{"compound": "trigonal GaB2N2P", "space_group": "No. 156", "system": "keeping the AlB2N2P lattice", "method": "PBE", "effective mass of electrons [m₀]": 0.43}
{"compound": "tetragonal Ge4Se3Te", "space_group": "No. 99", "method": "r2SCAN", "effective mass of electrons [m₀]": 0.18}
{"compound": "orthorhombic SnSiO4", "space_group": "No. 30", "method": "PBEsol", "effective mass of electrons [m₀]": 0.27}
{"compound": "CdF2", "system": "isolated sheet", "method": "r2SCAN", "effective mass of electrons [m₀]": 0.54}
{"compound": "tetragonal Cs2Pb2Cl3Br3", "space_group": "No. 115", "method": "PBEsol", "effective mass of electrons [m₀]": 0.25}
{"compound": "ZrSiC2", "space_group": "P3m1", "method": "PBEsol", "effective mass of electrons [m₀]": 0.68}
{"compound": "monoclinic SiGe5N8", "space_group": "No. 6", "system": "+2.4% (001) biaxial strain", "method": "LDA", "effective mass of electrons [m₀]": 0.28}
{"compound": "rhombohedral CsNaF2", "space_group": "No. 166", "system": "+0.5% (0001) biaxial strain", "method": "revPBE", "effective mass of electrons [m₀]": 0.47}